Crystal	Symmetry	System	Functional	Result
triclinic C11H14N2OS	P-1, triclinic	-	r²SCAN	r²SCAN energy gap without spin-orbit interaction 3.25 eV
orthorhombic Br7 Cs1 K2 Sn2	Imm2, orthorhombic	-	r2SCAN+rVV10	calculated smallest direct gap 1.94 eV; calculated band gap in the presence of spin-orbit coupling 1.83 eV
rhombohedral Br1 Mg1 Sb1 Sr1	R-3m, rhombohedral	121Sb Mössbauer parameters	r2SCAN+rVV10	chemical isomer shift of antimony with respect to InSb 1.66 mm/s; quadrupole coupling eQV_zz at the Sb site 0.35 mm/s; EFG tensor eigenvalue V_zz for Sb -0.79 ×10²¹ V/m²; Sb quadrupolar asymmetry parameter η_Q 0.00
monoclinic K1 Rb1 Se3 Si1	C2/m, monoclinic	-	r2SCAN+rVV10	first-neighbor distance r(Si–Se) 2.21 Å; first-neighbor distance r(K–Se) 3.23 Å; first-neighbor distance r(Rb–Se) 3.43 Å
triclinic O6 Sc2 V1 Zn1	P1, triclinic	-	r2SCAN+U	mean Bader basin volume V_Bader of Zn 9.5 Å^3; mean Bader basin volume V_Bader of Sc 8.4 Å^3; mean Bader basin volume V_Bader of V 7.0 Å^3; mean Bader basin volume V_Bader of O 12.7 Å^3
tetragonal Cr1 Ga2 Pt4 Sc1	P4/mmm, tetragonal	-	r²SCAN	magnitude of C_Q(Cr) 10.6 MHz; highest NQR transition frequency for Cr 5.28 MHz
triclinic Ca2 O8 Se3	P-1, triclinic	-	r²SCAN	⟨q_Bader⟩(Ca) 1.66 e; ⟨q_Bader⟩(Se) 2.05 e; ⟨q_Bader⟩(O) -1.18 e
tetragonal Ru2 Sn1 Ta1	I4/mmm, tetragonal	-	r²SCAN	Ru 4d projected DOS at the Fermi level (states/eV per Ru atom) 0.41; Ta 5d projected DOS at the Fermi level (states/eV per Ta atom) 0.31; Sn 5s projected DOS at the Fermi level (states/eV per Sn atom) 0.021; Sn 5p projected DOS at the Fermi level (states/eV per Sn atom) 0.12